Simulation summary

Sb4Se3Te3 (010) (C2/m), slab thickness = 8.3 Å
functional: PBE
surface formation energy: 0.2 J m-2

lautite (CuAsS) (Pnma), (100) surface, 22.9 Å film
functional: PET-OMAD-S (machine-learned potential)
surface formation energy: 0.4 J m-2

MoTiGe2Si2 (110) (F222), slab thickness = 8.4 Å
functional: PBE
surface formation energy: 1.9 J m-2

CsCl-type RuTi (110), slab thickness = 4.4 Å
functional: r²SCAN
remark: doubtful: it includes the strain energy of another functional's geometry
surface formation energy: 2.6 J m-2

Bi3SbS3Te3 (Cm), (010) surface, 4.2 Å film
functional: PBEsol
surface formation energy: 0.2 J m-2

Sn2AgCo (100) (Pmn2_1), slab thickness = 3.9 Å
functional: PBE
remark: doubtful: it includes the strain energy of another functional's geometry
surface formation energy: 0.6 J m-2

InAlO3 (P63/mmc), (10-10) surface, 11.3 Å film
functional: LDA
remark: doubtful: it includes the strain energy of another functional's geometry
surface formation energy: 1.2 J m-2

ZrHfO4 (010) (Pc), slab thickness = 10.5 Å
functional: PBEsol
surface formation energy: 1.5 J m-2

GaBSb2 (11-20) (R3m), slab thickness = 8.1 Å
functional: PBE
surface formation energy: 0.4 J m-2

TiZrSi2 (010) (Pmc2_1), slab thickness = 10.4 Å
functional: PBE
surface formation energy: 2.3 J m-2

NbTaC2 (11-20) (R-3m), slab thickness = 6.2 Å
functional: SevenNet-l3i5 (machine-learned potential)
surface formation energy: 2.5 J m-2

Zn3Mg2O5 (100) (C2/m), slab thickness = 6.8 Å
functional: rigid-ion Morse (force field)
surface formation energy: 1.4 J m-2